r²SCAN run on YAs₂P₃ in P2₁/m, monoclinic finished: formation enthalpy = -0.5 eV atom⁻¹
PBEsol+DMFT at 600 K with a fixed double counting, paramagnetic run on VSeS in P3m1, double counting: fixed, kelvin: 600 finished: paramagnetic DMFT band gap = 0.0 eV, correlation-induced mass enhancement calculated with DMFT = 1.6, DMFT-calculated electronic heat capacity coefficient per f.u. = 14.3 mJ/(mol K²), maximum persistent local magnetic moment along one axis in the paramagnetic state (DMFT) = 0.6 Bohr magnetons, maximum instantaneous local moment along a single axis (DMFT) = 1.91 Bohr magnetons
r²SCAN run on Mo₂BaAs₂ in I4/mmm, tetragonal finished: computed energy gap = 0.0 eV
r²SCAN run on LuCu3S3 in R-3 finished: formation enthalpy = -1.0 eV atom⁻¹
r²SCAN run on GaPt₂USi in I4mm, tetragonal finished: net magnetic moment μ = 0.0 μB/atom
an optimally tuned hybrid (PBE-based, with a spin-orbit correction) run on LuLaCs₂O₄ in C2/m, monoclinic finished: computed optimally tuned hybrid-functional separation between the lowest direct gap and the fundamental gap = 0.02 eV
r2SCAN (on a learned potential's structures, which DFT didn't relax again where its forces were small, with any size correction from that potential's own relaxations) run on rock-salt ScAs, ion: Sc, by: vacancy, directions: 1 finished: V_Sc hopping barrier E_mig for the easiest percolating pathway = 2.73 eV
r²SCAN run on TiGa₂Fe₂N₅ in P1, triclinic finished: atomic volume = 12 A^3/atom